Calculated properties

| crystal | symmetry | system | method | remark | result |
|---|---|---|---|---|---|
| orthorhombic Cu1 Ge3 Te4 | Cmmm | +1.6% uniaxial strain along [001] | CHGNet 0.3.0 (machine-learned potential) | - | atomic volume 25.5 Å³/atom |
| rhombohedral Fe3 Pd1 | R3̄m | on the lattice of Fe3Co | WC | - | magnetization M 1.76 μB/atom |
| La4AgGaO8 | C2/m | - | PBEsol | - | calculated energy gap 1.46 eV |
| monoclinic Pb6 S1 Se3 Te2 | Pm | - | LDA | - | formation energy per atom -0.47 eV per atom |
| tetragonal Mo1 N1 W1 | I4₁md | -1% uniaxial strain along [110] | PET-MAD-S 1.6 (machine-learned potential) | - | energy relative to the unstrained structure 1.052 meV atom⁻¹; uniaxial stress σ (positive in tension) -2.962 GPa |
| orthorhombic N4 Ta3 W1 | Imm2 | - | r2SCAN | - | electronic density of states near the Fermi level (within about 0.2 eV) 0.276 states/eV per atom |
| defect chalcopyrite zinc aluminum selenide | - | -3% uniaxial strain along [001] | r2SCAN | - | electron effective mass m* 0.23 m_e |
| monoclinic ordered SnGe₁.₅Si₀.₅N₄ | Cm | - | r2SCAN | - | hole eff. mass (directional harmonic avg.) 0.849 m_e |
| monoclinic As2 In4 N1 P1 | Pm | - | PET-OMAD-S (machine-learned potential) | - | bulk modulus 66 GPa |
| tetragonal As1 In3 P2 | I4̄m2 | - | r2SCAN+D4 | - | bulk modulus 66 GPa |
| NaCoVF6 | P321 | - | PBE+U | - | formation energy per atom -2.87 eV per atom |
| cubic ordered Sn₀.₁₂₅Ge₀.₈₇₅ | P4̄3m | on the lattice of SnSi7 | MACE-MPA-0 (machine-learned potential) | - | polycrystalline shear modulus in the Voigt-Reuss-Hill approximation 36.60 GPa; E_Hill 98.81 GPa; elastic stiffness constant C11 139.8 GPa; elastic stiffness constant C12 94.63 GPa; elastic stiffness constant C44 50.57 GPa; ν_H 0.350 |
| Cu4In3AlO8 | P2/m | +0.5% uniaxial strain along [001] | r2SCAN | doubtful | hole eff. mass (directional harmonic avg.) 3.225 m_e |
| Cu2InScO4 | P-3m1 | on the lattice of Cu2InAlO4 | PBE | - | softest optical mode frequency at q = 0 (negative if unstable) 29.34 1/cm |
| ZrTi3Si4 | Pm | +1.5% biaxial strain in the (001) plane, other dimensions held | PBEsol | - | electronic density of states near the Fermi level (within about 0.2 eV) 0.312 states/eV per atom; energy relative to the unstrained structure 7.375 meV atom⁻¹; half-trace of the in-plane stress tensor (compression negative) 5.237 GPa |
| CsNb2N6 | Fd-3m | at 7.5 GPa | PBE | - | electronic density of states near the Fermi level (within about 0.4 eV) 0.896 states/eV per atom |